Relaxed structures from a DFT study of atomic H adsorbed on Co/Si-terminated CoSi(100) precovered with 0.6 iPr-dad per nm²

They can include metastable forms and reference structures, such as a clean host or a free molecule. Learned potentials proposed many of the starting structures, and made any amorphous part.

A slab (C8Co64H17N2Si64), relaxed in rev-vdW-DF2 with the first 64 atoms held:
155
Lattice="12.4992 0 0 0 12.4992 0 0 0 25" pbc="T T F"
Co 0 2.219 6
Co 6.25 2.219 6
Co 3.125 5.344 6
Co 9.374 5.344 6
Co 0 8.469 6
Co 6.25 8.469 6
Co 3.125 11.594 6
Co 9.374 11.594 6
Si 0.983 0 6.055
Si 7.232 0 6.055
Si 4.107 3.125 6.055
Si 10.357 3.125 6.055
Si 0.983 6.25 6.055
Si 7.232 6.25 6.055
Si 4.107 9.374 6.055
Si 10.357 9.374 6.055
Si 4.687 0.58 6.874
Si 10.937 0.58 6.874
Co 2.468 1.562 6.929
Co 8.718 1.562 6.929
Si 1.562 3.704 6.874
Si 7.812 3.704 6.874
Co 5.593 4.687 6.929
Co 11.842 4.687 6.929
Si 4.687 6.829 6.874
Si 10.937 6.829 6.874
Co 2.468 7.812 6.929
Co 8.718 7.812 6.929
Si 1.562 9.954 6.874
Si 7.812 9.954 6.874
Co 5.593 10.937 6.929
Co 11.842 10.937 6.929
Co 4.687 2.468 8.21
Co 10.937 2.468 8.21
Co 1.562 5.593 8.21
Co 7.812 5.593 8.21
Co 4.687 8.718 8.21
Co 10.937 8.718 8.21
Co 1.562 11.842 8.21
Co 7.812 11.842 8.21
Si 0.58 1.562 8.264
Si 6.829 1.562 8.264
Si 3.704 4.687 8.264
Si 9.954 4.687 8.264
Si 0.58 7.812 8.264
Si 6.829 7.812 8.264
Si 3.704 10.937 8.264
Si 9.954 10.937 8.264
Co 5.344 0 9.139
Co 11.594 0 9.139
Si 3.125 0.983 9.084
Si 9.374 0.983 9.084
Co 2.219 3.125 9.139
Co 8.469 3.125 9.139
Si 0 4.107 9.084
Si 6.25 4.107 9.084
Co 5.344 6.25 9.139
Co 11.594 6.25 9.139
Si 3.125 7.232 9.084
Si 9.374 7.232 9.084
Co 2.219 9.374 9.139
Co 8.469 9.374 9.139
Si 0 10.357 9.084
Si 6.25 10.357 9.084
Co 0.003 2.216 10.412
Co 6.263 2.217 10.415
Co 3.129 5.332 10.427
Co 9.384 5.35 10.426
Co 0.021 8.487 10.428
Co 6.26 8.46 10.425
Co 3.13 11.593 10.441
Co 9.384 11.579 10.419
Si 4.104 3.116 10.49
Si 10.351 3.141 10.476
Si 0.984 6.247 10.493
Si 7.229 6.252 10.497
Si 4.105 9.368 10.495
Si 10.372 9.373 10.501
Si 0.988 12.484 10.514
Si 7.234 12.496 10.485
Si 4.719 0.565 11.28
Si 10.924 0.582 11.287
Co 8.724 1.545 11.294
Si 1.569 3.685 11.322
Si 7.811 3.702 11.3
Co 5.604 4.653 11.31
Co 11.855 4.67 11.308
Si 4.682 6.802 11.307
Si 10.947 6.829 11.306
Co 2.481 7.792 11.321
Co 8.743 7.79 11.314
Si 7.813 9.935 11.297
Si 1.601 9.959 11.317
Co 5.61 10.896 11.303
Co 2.495 1.526 11.365
Co 11.881 10.927 11.387
Co 4.734 2.485 12.603
Co 10.942 2.512 12.583
Co 1.593 5.586 12.618
Co 7.854 5.62 12.615
Co 4.735 8.713 12.603
Co 11.01 8.743 12.636
Co 7.858 11.865 12.597
Si 0.524 1.604 12.664
Si 9.953 10.925 12.745
Co 1.594 11.875 12.745
Si 6.869 1.56 12.845
Si 3.694 4.62 12.828
Si 9.98 4.687 12.848
Si 0.634 7.757 12.864
Si 6.856 7.786 12.854
Si 3.761 10.889 12.885
Co 8.456 3.093 13.41
Co 5.315 6.172 13.409
Co 11.579 6.207 13.42
Co 8.462 9.327 13.408
Co 5.391 12.434 13.376
Si 3.353 0.909 13.493
Si 9.441 0.975 13.458
Co 2.095 3.026 13.533
Si 0.039 4.088 13.5
Si 6.345 4.067 13.469
Si 3.21 7.177 13.507
Si 9.473 7.207 13.476
Co 2.243 9.25 13.463
Si 0.148 10.199 13.539
Si 6.351 10.302 13.467
Co 11.56 12.492 13.462
C 1.538 12.446 14.756
N 2.283 1.21 14.908
H 2.043 9.438 14.949
N 11.97 11.201 14.966
H 2.093 11.624 15.24
C 0.116 12.424 15.163
H 10.265 10.085 15.368
H 4.257 2.992 15.828
H 2.614 3.702 15.815
H 12.257 0.556 15.984
C 11.008 10.649 15.965
H 9.835 12.482 16.12
H 4.559 0.502 16.335
C 2.672 1.577 16.301
C 3.275 2.975 16.325
H 12.225 8.862 16.254
C 10.273 11.711 16.771
C 3.629 0.557 16.925
H 1.73 1.593 16.882
C 11.761 9.659 16.853
H 3.196 12.047 16.975
H 9.451 11.23 17.32
H 3.407 3.315 17.363
H 0.055 10.17 17.421
H 10.929 12.197 17.51
H 11.064 9.195 17.566
H 3.888 0.865 17.948

A slab (C8Co64H17N2Si64), relaxed in rev-vdW-DF2 with the first 64 atoms held:
155
Lattice="12.4992 0 0 0 12.4992 0 0 0 25" pbc="T T F"
Co 0 2.219 6
Co 6.25 2.219 6
Co 3.125 5.344 6
Co 9.374 5.344 6
Co 0 8.469 6
Co 6.25 8.469 6
Co 3.125 11.594 6
Co 9.374 11.594 6
Si 0.983 0 6.055
Si 7.232 0 6.055
Si 4.107 3.125 6.055
Si 10.357 3.125 6.055
Si 0.983 6.25 6.055
Si 7.232 6.25 6.055
Si 4.107 9.374 6.055
Si 10.357 9.374 6.055
Si 4.687 0.58 6.874
Si 10.937 0.58 6.874
Co 2.468 1.562 6.929
Co 8.718 1.562 6.929
Si 1.562 3.704 6.874
Si 7.812 3.704 6.874
Co 5.593 4.687 6.929
Co 11.842 4.687 6.929
Si 4.687 6.829 6.874
Si 10.937 6.829 6.874
Co 2.468 7.812 6.929
Co 8.718 7.812 6.929
Si 1.562 9.954 6.874
Si 7.812 9.954 6.874
Co 5.593 10.937 6.929
Co 11.842 10.937 6.929
Co 4.687 2.468 8.21
Co 10.937 2.468 8.21
Co 1.562 5.593 8.21
Co 7.812 5.593 8.21
Co 4.687 8.718 8.21
Co 10.937 8.718 8.21
Co 1.562 11.842 8.21
Co 7.812 11.842 8.21
Si 0.58 1.562 8.264
Si 6.829 1.562 8.264
Si 3.704 4.687 8.264
Si 9.954 4.687 8.264
Si 0.58 7.812 8.264
Si 6.829 7.812 8.264
Si 3.704 10.937 8.264
Si 9.954 10.937 8.264
Co 5.344 0 9.139
Co 11.594 0 9.139
Si 3.125 0.983 9.084
Si 9.374 0.983 9.084
Co 2.219 3.125 9.139
Co 8.469 3.125 9.139
Si 0 4.107 9.084
Si 6.25 4.107 9.084
Co 5.344 6.25 9.139
Co 11.594 6.25 9.139
Si 3.125 7.232 9.084
Si 9.374 7.232 9.084
Co 2.219 9.374 9.139
Co 8.469 9.374 9.139
Si 0 10.357 9.084
Si 6.25 10.357 9.084
Co 0.011 2.223 10.425
Co 6.257 2.2 10.428
Co 9.384 5.344 10.425
Co 3.147 5.359 10.44
Co 0.006 8.458 10.417
Co 6.25 8.463 10.435
Co 3.128 11.588 10.414
Co 9.389 11.595 10.411
Si 0.976 0.014 10.478
Si 4.107 3.117 10.493
Si 10.356 3.126 10.494
Si 7.234 6.243 10.499
Si 0.994 6.253 10.496
Si 4.114 9.358 10.523
Si 10.356 9.377 10.484
Si 7.23 12.491 10.482
Si 4.696 0.556 11.32
Si 10.934 0.574 11.302
Co 2.481 1.542 11.311
Co 8.729 1.534 11.307
Si 1.571 3.699 11.309
Si 7.814 3.684 11.3
Co 5.613 4.646 11.301
Co 11.862 4.661 11.311
Si 4.718 6.835 11.309
Si 10.934 6.809 11.303
Co 8.736 7.792 11.318
Si 7.843 9.944 11.28
Si 1.548 9.958 11.29
Co 11.844 10.921 11.296
Co 2.509 7.811 11.379
Co 5.619 10.89 11.373
Co 4.72 2.464 12.617
Co 10.978 2.493 12.612
Co 1.615 5.62 12.62
Co 7.866 5.591 12.616
Co 10.979 8.74 12.591
Co 1.568 11.886 12.586
Co 7.854 11.858 12.581
Si 0.576 7.809 12.738
Si 3.651 10.976 12.677
Si 6.825 1.49 12.819
Si 0.603 1.56 12.849
Si 6.903 7.776 12.846
Co 4.746 8.756 12.777
Si 3.751 4.651 12.862
Si 9.986 4.665 12.866
Si 9.984 10.915 12.874
Co 8.444 3.049 13.402
Co 2.207 3.083 13.426
Co 5.368 6.181 13.383
Co 11.59 6.202 13.409
Co 8.522 9.266 13.448
Co 11.572 12.467 13.411
Si 9.462 0.933 13.465
Si 3.175 0.958 13.499
Si 6.34 4.045 13.459
Si 0.093 4.081 13.476
Si 3.242 7.087 13.515
Si 9.482 7.192 13.513
Co 2.179 9.376 13.472
Si 6.519 10.291 13.54
Si 0.056 10.354 13.462
Co 5.245 12.394 13.517
C 4.673 9.317 14.769
H 8.358 9.514 14.92
N 5.413 10.58 14.927
N 2.589 8.083 14.969
C 3.244 9.299 15.169
H 5.224 8.508 15.287
H 0.894 6.956 15.377
H 6.131 0.567 15.666
H 7.564 12.029 15.932
C 1.631 7.53 15.971
H 2.898 9.919 16.004
H 0.44 9.351 16.116
H 2.866 5.758 16.267
C 5.663 11.043 16.324
C 6.559 12.273 16.309
H 4.673 11.342 16.721
C 0.887 8.589 16.772
H 7.193 9.572 16.816
C 2.395 6.553 16.864
C 6.242 9.947 17.223
H 6.653 0.185 17.324
H 0.071 8.104 17.326
H 5.556 9.096 17.342
H 3.182 7.077 17.431
H 1.54 9.087 17.506
H 1.706 6.083 17.581
H 6.431 10.363 18.223

A slab (C8Co64H17N2Si64), relaxed in rev-vdW-DF2 with the first 64 atoms held:
155
Lattice="12.4992 0 0 0 12.4992 0 0 0 25" pbc="T T F"
Co 0 2.219 6
Co 6.25 2.219 6
Co 3.125 5.344 6
Co 9.374 5.344 6
Co 0 8.469 6
Co 6.25 8.469 6
Co 3.125 11.594 6
Co 9.374 11.594 6
Si 0.983 0 6.055
Si 7.232 0 6.055
Si 4.107 3.125 6.055
Si 10.357 3.125 6.055
Si 0.983 6.25 6.055
Si 7.232 6.25 6.055
Si 4.107 9.374 6.055
Si 10.357 9.374 6.055
Si 4.687 0.58 6.874
Si 10.937 0.58 6.874
Co 2.468 1.562 6.929
Co 8.718 1.562 6.929
Si 1.562 3.704 6.874
Si 7.812 3.704 6.874
Co 5.593 4.687 6.929
Co 11.842 4.687 6.929
Si 4.687 6.829 6.874
Si 10.937 6.829 6.874
Co 2.468 7.812 6.929
Co 8.718 7.812 6.929
Si 1.562 9.954 6.874
Si 7.812 9.954 6.874
Co 5.593 10.937 6.929
Co 11.842 10.937 6.929
Co 4.687 2.468 8.21
Co 10.937 2.468 8.21
Co 1.562 5.593 8.21
Co 7.812 5.593 8.21
Co 4.687 8.718 8.21
Co 10.937 8.718 8.21
Co 1.562 11.842 8.21
Co 7.812 11.842 8.21
Si 0.58 1.562 8.264
Si 6.829 1.562 8.264
Si 3.704 4.687 8.264
Si 9.954 4.687 8.264
Si 0.58 7.812 8.264
Si 6.829 7.812 8.264
Si 3.704 10.937 8.264
Si 9.954 10.937 8.264
Co 5.344 0 9.139
Co 11.594 0 9.139
Si 3.125 0.983 9.084
Si 9.374 0.983 9.084
Co 2.219 3.125 9.139
Co 8.469 3.125 9.139
Si 0 4.107 9.084
Si 6.25 4.107 9.084
Co 5.344 6.25 9.139
Co 11.594 6.25 9.139
Si 3.125 7.232 9.084
Si 9.374 7.232 9.084
Co 2.219 9.374 9.139
Co 8.469 9.374 9.139
Si 0 10.357 9.084
Si 6.25 10.357 9.084
Co 0.007 2.218 10.409
Co 6.254 2.215 10.409
Co 3.136 5.348 10.424
Co 9.382 5.328 10.43
Co 0.012 8.46 10.428
Co 6.272 8.485 10.44
Co 3.132 11.583 10.419
Co 9.375 11.588 10.444
Si 0.988 0 10.486
Si 4.101 3.143 10.473
Si 10.352 3.122 10.489
Si 0.982 6.248 10.493
Si 7.231 6.244 10.493
Si 4.12 9.375 10.495
Si 10.358 9.364 10.499
Si 7.236 12.485 10.518
Si 4.674 0.584 11.282
Si 10.963 0.568 11.273
Co 2.473 1.557 11.311
Si 1.563 3.699 11.304
Si 7.817 3.685 11.32
Co 5.604 4.671 11.308
Co 11.855 4.659 11.317
Si 4.696 6.823 11.308
Si 10.94 6.808 11.303
Co 2.489 7.788 11.314
Co 8.737 7.772 11.306
Si 1.565 9.943 11.299
Si 7.843 9.957 11.312
Co 11.87 10.899 11.299
Co 8.743 1.521 11.37
Co 5.631 10.935 11.381
Co 4.691 2.51 12.57
Co 10.978 2.494 12.601
Co 1.598 5.605 12.61
Co 7.843 5.592 12.619
Co 4.738 8.74 12.621
Co 10.993 8.722 12.617
Co 1.614 11.888 12.612
Si 6.77 1.605 12.671
Si 3.701 10.927 12.736
Si 0.598 1.576 12.787
Si 9.948 4.625 12.834
Si 3.719 4.673 12.841
Si 10.02 10.92 12.847
Co 7.843 11.876 12.765
Si 0.615 7.783 12.852
Si 6.874 7.774 12.871
Co 5.321 6.204 13.428
Co 11.571 6.181 13.414
Co 2.214 9.329 13.407
Co 8.492 9.311 13.39
Co 11.645 12.444 13.366
Co 5.302 0 13.463
Si 9.607 0.921 13.503
Si 3.196 0.99 13.505
Co 8.355 3.03 13.515
Co 2.187 3.084 13.489
Si 0.086 4.07 13.494
Si 6.29 4.082 13.493
Si 3.211 7.2 13.473
Si 9.464 7.172 13.465
Si 6.359 10.21 13.52
Si 0.111 10.318 13.466
H 2.448 2.009 14.694
C 7.788 12.437 14.77
N 8.543 1.188 14.928
N 5.705 11.212 14.97
C 6.357 12.431 15.167
H 8.326 11.613 15.28
H 4.003 10.093 15.376
H 10.476 3.02 15.844
H 8.813 3.68 15.842
H 6.013 0.556 15.999
C 4.747 10.658 15.97
H 3.567 12.485 16.138
H 5.97 8.875 16.247
H 10.859 0.547 16.327
C 8.936 1.557 16.318
C 9.498 2.973 16.346
C 4.014 11.715 16.784
C 9.931 0.562 16.923
H 8.002 1.54 16.911
C 5.509 9.67 16.852
H 9.533 12.038 16.962
H 3.199 11.23 17.34
H 9.628 3.311 17.385
H 6.303 10.184 17.417
H 4.674 12.204 17.517
H 4.821 9.199 17.57
H 10.186 0.864 17.95

A slab (C8Co64H17N2Si64), relaxed in rev-vdW-DF2 with the first 64 atoms held:
155
Lattice="12.4992 0 0 0 12.4992 0 0 0 25" pbc="T T F"
Co 0 2.219 6
Co 6.25 2.219 6
Co 3.125 5.344 6
Co 9.374 5.344 6
Co 0 8.469 6
Co 6.25 8.469 6
Co 3.125 11.594 6
Co 9.374 11.594 6
Si 0.983 0 6.055
Si 7.232 0 6.055
Si 4.107 3.125 6.055
Si 10.357 3.125 6.055
Si 0.983 6.25 6.055
Si 7.232 6.25 6.055
Si 4.107 9.374 6.055
Si 10.357 9.374 6.055
Si 4.687 0.58 6.874
Si 10.937 0.58 6.874
Co 2.468 1.562 6.929
Co 8.718 1.562 6.929
Si 1.562 3.704 6.874
Si 7.812 3.704 6.874
Co 5.593 4.687 6.929
Co 11.842 4.687 6.929
Si 4.687 6.829 6.874
Si 10.937 6.829 6.874
Co 2.468 7.812 6.929
Co 8.718 7.812 6.929
Si 1.562 9.954 6.874
Si 7.812 9.954 6.874
Co 5.593 10.937 6.929
Co 11.842 10.937 6.929
Co 4.687 2.468 8.21
Co 10.937 2.468 8.21
Co 1.562 5.593 8.21
Co 7.812 5.593 8.21
Co 4.687 8.718 8.21
Co 10.937 8.718 8.21
Co 1.562 11.842 8.21
Co 7.812 11.842 8.21
Si 0.58 1.562 8.264
Si 6.829 1.562 8.264
Si 3.704 4.687 8.264
Si 9.954 4.687 8.264
Si 0.58 7.812 8.264
Si 6.829 7.812 8.264
Si 3.704 10.937 8.264
Si 9.954 10.937 8.264
Co 5.344 0 9.139
Co 11.594 0 9.139
Si 3.125 0.983 9.084
Si 9.374 0.983 9.084
Co 2.219 3.125 9.139
Co 8.469 3.125 9.139
Si 0 4.107 9.084
Si 6.25 4.107 9.084
Co 5.344 6.25 9.139
Co 11.594 6.25 9.139
Si 3.125 7.232 9.084
Si 9.374 7.232 9.084
Co 2.219 9.374 9.139
Co 8.469 9.374 9.139
Si 0 10.357 9.084
Si 6.25 10.357 9.084
Co 0.017 2.235 10.431
Co 6.263 2.211 10.42
Co 3.127 5.342 10.441
Co 9.383 5.334 10.418
Co 0.005 8.466 10.417
Co 6.261 8.467 10.416
Co 3.132 11.576 10.431
Co 9.382 11.597 10.425
Si 7.229 0.001 10.495
Si 4.107 3.116 10.489
Si 10.368 3.129 10.495
Si 0.986 6.231 10.521
Si 7.234 6.249 10.485
Si 4.103 9.365 10.492
Si 10.352 9.39 10.478
Si 0.988 12.492 10.489
Si 4.688 0.552 11.301
Si 10.941 0.576 11.302
Co 2.49 1.531 11.314
Co 8.739 1.539 11.313
Si 1.596 3.704 11.317
Si 7.814 3.687 11.295
Co 5.614 4.649 11.299
Si 4.718 6.816 11.278
Si 10.926 6.835 11.291
Co 8.723 7.797 11.296
Si 1.572 9.941 11.329
Si 7.81 9.952 11.301
Co 5.606 10.904 11.313
Co 11.859 10.92 11.307
Co 11.88 4.684 11.386
Co 2.49 7.767 11.374
Co 4.743 2.464 12.59
Co 10.988 2.498 12.623
Co 7.858 5.618 12.597
Co 4.732 8.731 12.604
Co 10.943 8.768 12.587
Co 1.6 11.872 12.624
Co 7.852 11.87 12.615
Si 9.952 4.681 12.743
Si 0.525 7.854 12.681
Si 0.608 1.532 12.802
Si 3.758 4.647 12.84
Co 1.588 5.606 12.769
Si 6.866 7.811 12.848
Si 3.697 10.874 12.826
Si 6.856 1.537 12.853
Si 9.981 10.941 12.85
Co 2.241 3.028 13.445
Co 8.463 3.079 13.404
Co 5.389 6.181 13.373
Co 8.453 9.347 13.411
Co 5.309 12.432 13.413
Co 11.581 12.463 13.414
Si 3.214 0.948 13.524
Si 9.47 0.955 13.474
Si 0.113 3.946 13.547
Si 6.355 4.05 13.463
Co 11.555 6.249 13.475
Si 3.345 7.161 13.498
Si 9.438 7.231 13.46
Co 2.116 9.287 13.509
Si 0.056 10.349 13.493
Si 6.339 10.321 13.472
H 2.44 2.025 14.709
C 1.544 6.151 14.78
N 2.308 7.39 14.941
N 11.941 4.958 14.979
C 0.115 6.163 15.176
H 2.072 5.312 15.275
H 10.223 3.863 15.385
H 4.208 9.257 15.834
H 2.527 9.868 15.904
C 10.974 4.419 15.979
H 12.273 6.806 15.997
H 9.821 6.264 16.137
H 12.177 2.622 16.261
H 4.686 6.804 16.272
C 2.727 7.741 16.327
C 3.25 9.171 16.368
C 10.255 5.489 16.788
C 11.72 3.421 16.864
H 3.404 5.721 16.876
C 3.766 6.759 16.88
H 1.811 7.683 16.945
H 9.431 5.018 17.343
H 0.019 3.926 17.433
H 3.407 9.492 17.409
H 10.92 5.971 17.521
H 11.023 2.959 17.578
H 4.024 7.025 17.916
